First-principles data

HSE12s predicts that a Rh dopant on a Pt site in H4 Pt1 Sr2 (space group I4/mmm) (1 in 5) has a calculated gap between filled and empty levels of 0.584 eV and a net spin moment of the cell of 1 μB. r2SCAN meta-GGA predicts that Mg substituting for Sn (next to 3 Ge and 1 Si) in Si2GeSn (space group P3m1) (1 in 12) has a calculated gap between filled and empty levels of 0.000 eV. GW (G0W0@HSE06) predicts that Ga substituting for Ge in SnHfGe2O7 (space group C2) (16.7% Ga) has a calculated gap between filled and empty levels of 2.348 eV. HSE06 hybrid DFT gives a Mg dopant on a Bi site (3-fold site) in pilsenite (Bi4Te3) (1 in 16) a calculated gap between filled and empty levels of 0.000 eV. HSE06 hybrid DFT gives a Te dopant on an As site (site 2 of 4) in As4 In6 N1 P1 (space group Pm) (1 in 8) a calculated gap between filled and empty levels of 0.000 eV. HSE06 hybrid DFT gives a neutral Ga antisite on the Cu site in Cu1 Ga1 O6 Si2 (space group R3) (40-atom cell) a calculated gap between filled and empty levels of 1.394 eV. HSE06 hybrid DFT gives an Y dopant on a Ba site in B3 Ba4 N6 Na1 (space group Im-3m) (1 in 16) a calculated gap between filled and empty levels of 0.000 eV. HSE06 hybrid DFT predicts that a neutral Ru vacancy in Ba3 Ga4 Ru4 (space group I-42m) (33-atom cell) has a calculated gap between filled and empty levels of 0.000 eV. HSE06 hybrid DFT predicts that a neutral P vacancy (site 4 of 4) in Ga6P4AsSb (space group P3m1) (36-atom cell) (remark: doubtful: the moment doesn't fit the electron count, so bands are partly filled on this k-mesh) has a calculated gap between filled and empty levels of 0.000 eV, a net spin moment of the cell of 1.992 μB and a largest spin moment on one atom of 0.154 μB. GGA-PBEsol gives Bi2 Hf3 Pd4 Sb2 (space group Fmm2) a calculated gap between filled and empty levels of 0.190 eV. GGA-PBEsol gives an Ag dopant on a Cd site in As1 Cd1 Ge1 P1 (space group Cc) (25% Ag) a calculated gap between filled and empty levels of 0.000 eV. HISS+SOC gives a P dopant on a Sb site (site 2 of 2) in Ca1 Sb1 (space group R3m) (1 in 16) a calculated gap between filled and empty levels of 0.000 eV. B3LYP gives Bi substituting for Si in Ba2CuSi2O7 (space group P-421m) (1 in 8) a calculated gap between filled and empty levels of 2.297 eV, a net spin moment of the cell of 5 μB and a largest spin moment on one atom of 0.751 μB. WC predicts that S substituting for N (next to 3 Al and 1 Ga) in GaAl3N2P2 (space group Cm) (1 in 8) has a calculated gap between filled and empty levels of 0.000 eV. HSE06+D3(BJ) gives Sb substituting for S (site 2 of 5) in Hf2Sn2S5Se3 (space group Pm) (1 in 10) (remark: doubtful: a missing or small moment may come from starting with too little spin, or none) a calculated gap between filled and empty levels of 0.000 eV, a net spin moment of the cell of 0.000 μB and a largest spin moment on one atom of 0.000 μB. optPBE-vdW predicts that As4 Ga8 P1 Sb3 (space group Cm) has a calculated gap between filled and empty levels of 0.098 eV. SOGGA predicts that neutral interstitial H in stannite-type Cu2HgGeTe4 (32-atom cell) has a calculated gap between filled and empty levels of 0.000 eV. HSE06 hybrid DFT gives the neutral Hg self-interstitial in Cd1 Hg1 Mg1 Te3 (space group P-4m2) (24-atom cell) a calculated gap between filled and empty levels of 0.000 eV. HSE06 hybrid DFT gives a Zn dopant on a Li site in Li1 S1 Se1 Tl1 (space group I2_12_12_1) (25% Zn) a calculated gap between filled and empty levels of 0.000 eV. HSE06 hybrid DFT predicts that S substituting for Te in In4BiTe2 (space group I41/amd) (1 in 8) has a calculated gap between filled and empty levels of 0.000 eV. HSE06 hybrid DFT predicts that Rh substituting for Cd in chalcopyrite CdSnAs2 (space group I-42d) (1 in 8) has a calculated gap between filled and empty levels of 0.000 eV. AM05 predicts that Sr substituting for Ba in Ba2LaRuO6 (space group P-1) (1 in 6) (remark: not the ground state) has a calculated gap between filled and empty levels of 0.000 eV. DD-r²SCANH predicts that a Fe dopant on a Sn site in S2 Sn1 (space group Fd-3m) (6.25% Fe) has a calculated gap between filled and empty levels of 2.128 eV, a net spin moment of the cell of 2 μB and a largest spin moment on one atom of 2.514 μB. DD-RSH-CAM gives Cu substituting for Ge (site 3 of 3) in CaGe2O5 (space group P-1) (1 in 8) a calculated gap between filled and empty levels of 3.284 eV, a net spin moment of the cell of 3 μB and a largest spin moment on one atom of 1.050 μB. DFT-LDA predicts that a neutral Ge vacancy (site 4 of 8) in Ge8 S1 Se6 Te1 (space group P1) (32-atom cell) has a calculated gap between filled and empty levels of 0.000 eV. HSE06 hybrid DFT predicts that Bi substituting for Sn in In2SnTe (space group I-42d) (1 in 8) has a calculated gap between filled and empty levels of 0.000 eV. GGA-PBEsol gives a Sb dopant on a Cd site in Cd1 Hg2 Te4 Zn1 (space group P-4m2) (1 in 4) a calculated gap between filled and empty levels of 0.000 eV. r2SCAN meta-GGA predicts that a neutral As vacancy (site 1 of 3) in As3 In4 N1 (space group P2_1) (32-atom cell) has a calculated gap between filled and empty levels of 0.000 eV. evGW@r²SCAN predicts that a Zn dopant on a Mo site in MoO3-II (25% Zn) has a calculated gap between filled and empty levels of 1.566 eV. r²SCAN+D4 gives As2 Ga1 In6 Sb5 (space group R3m) a calculated gap between filled and empty levels of 0.000 eV. HSE06 hybrid DFT predicts that a neutral Se antisite on the Te site in Hg3 S1 Se1 Te1 (space group Imm2) (30-atom cell) has a calculated gap between filled and empty levels of 0.000 eV. HSE06 hybrid DFT gives C1 Ge7 Si4 Sn4 (space group P1) a calculated gap between filled and empty levels of 0.137 eV.